DFT results

## RuAl (space group Pm-3m), adsorbed atomic F on the (110) surface, unreconstructed, with the step along [1-11], on the vicinal (5 4 -1) surface with terraces 10.9 Å wide, one F per 10.3 Å of step, with F in the terrace's middle, bonded to 1 Al of the terrace and 1 Ru of the terrace
RPBE on rescaled PBEsol geometries results
remark: not checked against measurements
energy relative to the most stable terrace site: 0.00 eV